First-principles data

[rev-vdW-DF2 on r2SCAN+rVV10 geometries] amorphous As2Se3, one H2 molecule, at one cell's bottleneck, centred 2.31 Å from the nearest atom of the undisturbed glass, closest contact H to Se 2.45 Å (remark: not checked against measurements; a learned potential made the glass; a lower path may be missing): permeation barrier (highest point on the lowest-barrier path through the glass, relative to the free gas) = 0.53 eV, migration barrier from the lowest-energy site to the highest saddle point on the most favorable path through the glass = 0.60 eV